Simulation summary

- LiLuC2O6 (R-3): MACE-MPA-0 (machine-learned potential) (remark: without LO-TO splitting) highest zone-center phonon 1395 cm⁻¹
- orthorhombic lanthanum indate: r²SCAN0 calculated band gap 5.6 eV
- Na2BaSiTe4 (I-42m): BLYP electron effective mass 0.41 electron masses
- Cu3AsTe4 (I-42m), +1% uniaxial strain along [100]: PET-OMat-S (machine-learned potential) volume 27 Å³ per atom
- InGaPBi (P3m1): RPA@r²SCAN formation energy -0.1 eV per atom
- Ni2Ag3 (R-3m): SevenNet-l3i5 (machine-learned potential) (remark: without LO-TO splitting) highest zone-center phonon 216 cm⁻¹
- CuHg2GaS4 (I-42m): HSE06 hole mass (harmonic mean over directions) 0.322 m_e
- gold(I) fluoride (AuF) (I41/amd): LDA hole mass (harmonic mean over directions) 0.748 m_e
- CrVO4-type indium(III) phosphate: RPA@r²SCAN formation energy -2.2 eV per atom
- Zn2PtAg (P4/mmm): HISS+SOC calculated band gap 0.0 eV
- TiTaS3Se (P3m1): r²SCAN+rVV10 lowest optical phonon at the zone centre (negative if imaginary) 29.08 cm⁻¹
- Cd3S2Se (Cmc21): r²SCAN-L volume 27 Å³ per atom
- RhCu2Ga (P4/mmm): SevenNet-0 (machine-learned potential) (remark: without LO-TO splitting) highest zone-center phonon 222 cm⁻¹
- LaInC (P4/nmm): MACE-MPA-0 (machine-learned potential) (remark: doubtful: it relaxed to a cell whose proportions differ from the given one's by over 8%; without LO-TO splitting) highest zone-center phonon 458 cm⁻¹
- Pb2MgSSe2 (Imm2), -0.75% uniaxial strain along [100]: PBEsol calculated band gap 0.3 eV
- nickel diselenide (NiSe2) (P-3m1): LDA (VWN)+SOC density of states within about 0.4 eV of the Fermi level 0.500 states/eV per atom
- HfZrIn (P4/nmm), -1.2% biaxial strain parallel to (110): BEEF-vdW volume 23 Å³ per atom
- CaCu2Zn2 (I4/mmm): PBEsol density of states within about 0.2 eV of the Fermi level 0.441 states/eV per atom
- InGa4As2N2Sb (Cm): HSE12 density of states within about 0.4 eV of the Fermi level 0.052 states/eV per atom
- Zr5Hg (P4/mmm): HISS lowest optical phonon at the zone centre (negative if imaginary) 71.28 cm⁻¹
- CdGe2SiP4 (Fmm2): r2SCAN density 4.157 g/cm³, mean distance to the nearest neighbour 2.333 Å, lattice constant a 7.681 Å, lattice constant b 9.084 Å, lattice constant c 9.382 Å, mean distance from the Cd site to its 4 nearest neighbours 2.622 Å
- YLuGe2O7 (C2): r²SCAN+D3(BJ) hole mass (harmonic mean over directions) 2.155 m_e
- Ga4P3Bi (R3m): PET-OMAD-S (machine-learned potential) (remark: without LO-TO splitting) highest zone-center phonon 358 cm⁻¹
- VGeAs (I4mm): PET-OMat-S (machine-learned potential) (remark: without LO-TO splitting) highest zone-center phonon 249 cm⁻¹
- Ge3CO8 (C2): SevenNet-0 (machine-learned potential) volume 16 Å³ per atom
- BAl6Sb6As (R3m): PET-OMAD-S (machine-learned potential) elastic constant C44 26.29 GPa, Poisson's ratio (Hill average) 0.274, Vickers hardness (empirical estimate) 4.406 GPa, longitudinal speed of sound in a polycrystal 4.631 km/s, transverse speed of sound in a polycrystal 2.584 km/s, elastic Debye temperature 287.1 K
- Zr3S2Se4 (R3), external pressure of 1 GPa: r²SCAN+D3(BJ) lowest optical phonon at the zone centre (negative if imaginary) 67.75 cm⁻¹
- NbNi2Ga (Fm-3m), fixed VNi2Ga cell: N12 density of states within about 0.2 eV of the Fermi level 0.513 states/eV per atom, mean Fermi velocity 3.437 10⁵ m/s, largest spin moment on one atom 0.000 μB
- CdPb3Se3Te (R3m): DD-RSH-CAM calculated band gap 1.6 eV
- CdHgTe2 (P-4m2), 2/2 SL: PBEsol (remark: doubtful) lattice thermal conductivity along the c axis at 300 K 1.654 W/(m K)
- PtPd (P-6m2): PBEsol density of states within about 0.2 eV of the Fermi level 2.017 states/eV per atom, mean Fermi velocity 2.781 10⁵ m/s, shear modulus (Hill average) 59.16 GPa, Young's modulus (Hill average) 164.3 GPa, elastic constant C11 378.2 GPa, elastic constant C12 214.3 GPa
- Zn3Se2Te (Imm2), +1.5% biaxial strain parallel to (001): MN15-L calculated smallest direct gap 1.776 eV